{"compound": "gallium monoarsenide", "system": "gallium-gallium pair (Ga_{As}–Ga_{As}), charge 0, spin 1, about Cs symmetry, nucleus: As with 4 Ga at 2.44 to 2.46 Å, 4.11 Å from the atom with the most spin, mean of 2 alike", "method": "PBEsol on HSE06 geometries", "remark": "the ground state is unsure; not a gapped ground state in this method; the isotropic part lacks core polarization; in a test radical the isotropic part was over 25% off the all-electron value", "⁷⁵As isotropic hyperfine coupling constant a_iso [MHz]": 14.2, "⁷⁵As dipolar hyperfine coupling A_dip (A∥ = A_iso + 2A_dip) [MHz]": 6.46}